First-principles data

Compound & Space group & Theory & Magnetic moment [μB/atom] \\
\hline
BI$_3$Li$_4$O$_2$ & C2 & PBE & 0.00 \\
Cu$_5$Li$_2$S$_5$ & P3m1 & r²SCAN & 0.00 \\
Gd$_4$Mg$_2$Pd$_3$ & Cmmm & r²SCAN & 0.00 \\
Cs$_4$Ge$_4$Pt & I$\bar{4}$ & PBE & 0.00 \\
Co$_7$FeMn$_4$Si$_4$ & P$\bar{4}$3m & r²SCAN & 1.19 \\
Ag2Al4Te7 & C2 & r²SCAN & 0.00 \\
BaF$_3$K & Pm$\bar{3}$m & r²SCAN & 0.00 \\
Cl$_9$Cs$_3$Fe$_2$ & C2/m & r2SCAN+U+rVV10 & 0.00 \\
Ag$_2$SnTe$_4$Tl$_2$ & Ibam & r2SCAN+rVV10 & 0.00 \\
H$_8$Zr$_7$ & R$\bar{3}$m & r²SCAN & 0.00 \\
BiLuO$_8$Ta$_2$ & P2 & r²SCAN & 0.00 \\
Al$_3$F$_{15}$In$_2$ & P$\bar{6}$m2 & r²SCAN & 0.00 \\